Simulation summary

orthorhombic CaLu2O4 (Cmcm) by DFT (r2SCAN) -> me* 0.71 m0
In4Se3S (P63mc) by HSE06+D3(BJ) -> computed width of the largest electronic gap close to EF 1.273 eV, computed highest occupied to lowest unoccupied eigenvalue gap 1.273 eV
hexagonal WSe2 (P-6m2), V(W) (q = 0) (site 1 of 3), 36-site supercell, μ_Se at the Se-rich limit by DFT (r2SCAN) (remark: doubtful: it includes the strain energy of another functional's geometry) -> defect formation energy 3.15 eV
triclinic Mg3Mn2SnBr18 (P-1) by PBEsol+DMFT -> maximum PM-phase persistent d-shell moment 3.451 Bohr magnetons, largest instantaneous d-electron local moment 3.648 Bohr magnetons
monoclinic Zr5N5O2 (C2/m), V(Zr) (q = 0) (next to 4 N and 2 O), 36-atom host supercell, chemical potentials taken from the elemental phases by hybrid DFT (HSE06) (remark: doubtful: it includes the strain energy of another functional's geometry) -> defect formation energy 7.49 eV
AuAlS2 (R-3m), neutral Ar interstitial, 64-atom cell by hybrid DFT (HSE06) -> computed width of the largest electronic gap close to EF 2.227 eV, computed highest occupied to lowest unoccupied eigenvalue gap 2.227 eV
orthorhombic Ti3ZnN (Cmcm), C(N), 1/6 substitution by r2SCAN+rVV10 -> electronic density of states near the Fermi level (within about 0.4 eV) 0.649 states/eV per atom
monoclinic ordered Zn0.3Cd0.5Hg0.2Se0.2Te0.8 (Pm) by DFT (r2SCAN) -> me* 0.06 m0
orthorhombic Nb9Pd25Ge2 (Immm), middle dopant pair by PET-OMAD-S (machine-learned potential) -> defect pairing energy (negative when pairing is favourable) -0.045 eV
monoclinic Sr4Cu3Pd (Pm) by PET-MAD-S 1.6 (machine-learned potential) -> Voigt–Reuss–Hill shear modulus 16.04 GPa, VRH Young's modulus 40.57 GPa, maximum zone-centre phonon frequency ω_max of the modelled cell 186.0 1/cm, excess enthalpy over a mechanical mixture of R-3m SrCu and R-3m SrPd -35.98 meV per atom, ν_VRH 0.265, longitudinal acoustic velocity (polycrystalline average) 3.440 km s⁻¹
triclinic Pb7S2Se2Te3 (P-1), (110) facet, film 8.5 angstroms in thickness by HISS+SOC -> computed band gap 1.00 eV
trigonal HfCoAl (P31m), Hf(Al) (q = 0), cell size N_atoms = 27 by DFT (r2SCAN) -> average outward breathing displacement of the defect's nearest neighbours 0.054 angstrom, maximum host-atom displacement 0.145 angstrom